ReIr2 [I41/amd] by r2SCAN -> shear modulus 237 GPa, Young's modulus 589 GPa